Simulation summary

According to HSE, Ba4TiSi3O12 [P1] has a formation enthalpy of -3.1 eV per atom.
At the HSE level, Cl$_{5}$CuLi$_{4}$ [C2/m, monoclinic] shows a calculated direct band gap of 4.82 eV.
At the r²SCAN level, YScGe [P-62m] shows a max. atomic moment of 0.60 Bohr magnetons, a spontaneous magnetization of 0.33 T, a magnitude of the spin polarization at the Fermi level of 82 % and an energy of the lowest non-ferromagnetic order relative to the ferromagnetic state of 34 meV per magnetic atom.
At the r²SCAN+rVV10 level, F$_{6}$Ni$_{2}$Zn [P$\bar{3}$1m, trigonal] shows a V/N of 11 Å3/atom.
At the r²SCAN level, LaMg$_{2}$Ni [Cmcm, orthorhombic] shows a compression modulus of 53 GPa.
According to r²SCAN, Ge$_{2}$RhSe$_{6}$ [P$\bar{3}$1m, trigonal] has a crystal density of 6.05 g/cm3, an energy above the convex hull of competing phases of 69 meV per atom, an E$_{coh}$ per atom of 3.47 eV per atom and a DOS at the Fermi level of 0.43 per eV per atom.
According to r²SCAN, LuCuTe2 [P3m1] has a V/N of 27 Å3/atom.
At the GGA-PBE level, AsMgRb [P4/nmm, tetragonal] shows a formation enthalpy of -0.7 eV per atom.
According to HSE, Bi$_{2}$Br$_{2}$O$_{4}$Pb [Ccce, orthorhombic] has a calculated VBM–CBM gap of 1.5 eV.
At the r²SCAN0 level, CsAlSiO4 [Pna21] shows a calculated VBM–CBM gap of 7.6 eV.
According to HSE, CsBiS2 [P21/c] has a calculated direct band gap of 2.74 eV. Experiment gives it a band gap of 1.43 eV (β, CsSbS2 type).
According to r²SCAN+rVV10, Cl$_{3}$CsMn [R$\bar{3}$m, rhombohedral] has a crystal density of 3.62 g/cm3, an energy above the convex hull of competing phases of -24 meV per atom and an E$_{coh}$ per atom of 3.67 eV per atom. In the lab, Cl3CsMn (R-3m) shows a density of 3.48 g/cm³ (Cl3CsMn I (rhombohedral, 9-layer), immersion).